Simulation summary

- WMoSe2Te2 (space group P3m1), neutral Se vacancy (next to 3 Mo), 24-atom cell: rev-vdW-DF2 average outward relaxation of the first-neighbor shell around the defect -0.041 Å, largest atomic shift in the host crystal 0.049 Å
- hexagonal TaW2N3 (space group P-6m2), point defect Vac(N)[0] (next to 6 W), 24-atom host supercell: DFT (PBE) average outward relaxation of the first-neighbor shell around the defect -0.030 Å, largest atomic shift in the host crystal 0.054 Å
- tetragonal ordered In0.5Al0.5P (space group P-4m2), point defect Vac(P)[0] (next to 4 Al), 32-atom host supercell: r2SCAN meta-GGA average outward relaxation of the first-neighbor shell around the defect -0.120 Å, largest atomic shift in the host crystal 0.148 Å
- GaAs (space group Cmc21), neutral Ga vacancy, under +1% of biaxial strain in the (10-10) plane, 32-atom cell: DFT (PBEsol) average outward relaxation of the first-neighbor shell around the defect -0.273 Å, largest atomic shift in the host crystal 0.296 Å